SrFe2PbO6 (P4/mmm) / PET-OMat-S (machine-learned potential) / shear modulus (Hill average): 76.66 GPa / Young's modulus (Hill average): 191.7 GPa / elastic constant C11: 212.6 GPa / elastic constant C12: 84.55 GPa / elastic constant C13: 86.35 GPa / elastic constant C33: 211.8 GPa
Pd2Au3Ag2Si3 (P2/m) / PET-OMat-S (machine-learned potential) / shear modulus (Hill average): 22.57 GPa / Young's modulus (Hill average): 63.51 GPa